Computed values

We ran optB88-vdW//r²SCAN+rVV10 on the reaction Hf(NMe2)4 → Hf(NMe2)3* + NMe2* (Hf(NMe2)4 = tetrakis(dimethylamido)hafnium) at a full inhibitor layer of acetylacetone (enol) (bound by Hacac → C5H7O2* + ½ H2; 2.7 per nm²), less one molecule per cell, on bare (0001) face of cobalt (slab cell with a surface area of 1.47 nm²) (remark: not checked against measurements; the inhibitors move aside, over an unknown barrier) and found that its reaction energy with the products still adsorbed, referenced to the separated reactants is -0.96 eV.
We ran rev-vdW-DF2 on the reaction TiI4* → TiI3* + I* on Al-terminated γ-TiAl(110) (remark: this method puts whole depositions too far uphill; an adsorbed state has a lower form, perhaps behind a barrier) and found that its energy change of the surface reaction, each species adsorbed on its own is -1.47 eV.
We ran r²SCAN+rVV10//rev-vdW-DF2 on the dissociation of adsorbed CH2NH into adsorbed CHNH and H on Mo/Si-terminated tetragonal MoSi2(110) (remark: not checked against measurements) and found that its energy change of the surface reaction, each species adsorbed on its own is 0.01 eV.
When the etch step HCl(g) → Cl (on 2 Ru) + H (on 3 Ru) (HCl breaking its H-Cl bond) on Ru(10-10) at zero adsorbate coverage (A = 0.92 nm² per surface cell) is calculated with RPBE//r²SCAN+rVV10 (remark: not checked against measurements; its electronic state is in doubt; r2SCAN+rVV10's magnetism here may be an artefact), the energy change from the separated reactants to the product is -1.59 eV.